First-principles data

According to r²SCAN, the Ba-Zn-In-Ga compound Ba2ZnIn4Ga3 (P-4m2) has a modulus of the zinc nuclear quadrupole coupling e²Qq/h of 12.4 MHz and a highest ν_NQR(Zn) of 3.71 MHz.
At the r²SCAN level, LiBa3PtO6 (R-3c) shows a N_5d(E_F) of Ba in states/(eV·Ba atom) of 0.088, a N_5d(E_F) of Pt in states/(eV·Pt atom) of 2.28 and a N_2p(E_F) of O in states/(eV·O atom) of 0.62.
At the r²SCAN level, the V-Pd-Pt compound VPd5Pt6 (Immm) shows a V spin moment magnitude (with SOC) of 0.49 μB and a total spin moment M_spin with spin–orbit coupling (SOC) of 0.28 μB per formula unit.
At the r²SCAN level, BaReO4F (C2/m) shows a n(Ba 5p) per atom summed over filled states of 5.9, a centroid of the occupied Ba 5p PDOS (E_VBM = 0) of -9.27 eV, a n(Re 5d) per atom summed over filled states of 3.8, a centroid of the occupied Re 5d PDOS (E_VBM = 0) of -3.97 eV, a n(O 2p) per atom summed over filled states of 4.8 and a centroid of the occupied O 2p PDOS (E_VBM = 0) of -1.78 eV.
At the r²SCAN level, the sodium osmium fluoride NaOs2F11 (I4/mcm) shows an average volume per atom of 15 A^3/atom.
At the r²SCAN level, the Mn-Ni compound MnNi3 (R-3m) shows a normalized volume derivative of the magnetic moment, (V/M)(dM/dV) of 0.47 and an inverse volume compressibility of 186 GPa.
According to r2SCAN+rVV10, C16H15N3O5 (P-1) has an electron effective mass m_n* (density of states) of 11 m_e, a N_c at 300 K of 9.6e+20 cm⁻³, an energy separation to the next conduction band of 0.01 eV, a valence-band hole effective mass of 10 m_e, an effective hole mass for density of states calculations of 7.8 m_e and an effective density of states in the valence band at 300 K of 5.4e+20 cm⁻³.
At the r²SCAN level, the Zr-Zn-Ga compound Zr3Zn2Ga4 (C2/m) shows an ε′(633 nm) of 5.3 and an imaginary part of the dielectric function at 633 nm of 19.
At the r2SCAN+rVV10 level, the rubidium gold plutonium selenide RbAuPuSe3 (Cmcm) shows a formation energy from the elements of -1.3 eV/atom.
At the r²SCAN level, CaB2S4 (P21/c) shows a modulus of elasticity in shear of 28.3 GPa, a modulus of elasticity of 71.7 GPa, a ν of 0.27, a calculated density of 2.51 g cm⁻³, an inverse volume compressibility of 50.0 GPa and a universal anisotropy index (5G_V/G_R + K_V/K_R − 6) of 1.2.
According to r2SCAN+rVV10, C4H7NO6P2S2 (P-1) has a modulus of elasticity in shear of 14.7 GPa, a modulus of elasticity of 37.3 GPa, a ν of 0.27, a calculated density of 2.09 g cm⁻³, an inverse volume compressibility of 24.7 GPa and a universal anisotropy index (5G_V/G_R + K_V/K_R − 6) of 2.5.
According to HSE06, the thallium copper manganese sulfide Tl2CuMnS4 (Fddd) has a calculated minimum direct energy gap of 1.12 eV.